DFT results

Formula; Case; Functional; Remark; Areal density of O(film)–Co(electrode) contacts [per nm²]; Smallest interatomic separation between film-side O and electrode-side Co [angstrom]; Mean contact distance between the film's oxygen and the electrode's cobalt atoms [angstrom]; Areal density of Zr(film)–Co(electrode) contacts [per nm²]; Smallest interatomic separation between film-side Zr and electrode-side Co [angstrom]; Mean contact distance between the film's zirconium and the electrode's cobalt atoms [angstrom]
ferroelectric Pca2_1 ZrO2(111) film sandwiched between Co(0001) electrodes under short-circuit conditions; 6 cation planes thick, hcp Co strained to fit the film, abrupt single-domain model, polarization counted from cubic fluorite, at the interface that the polarization points toward; r2SCAN+rVV10; "not checked against measurements; an electrode reconstructed"; 10.9; 2.02; 2.07; 35.0; 2.79; 3.17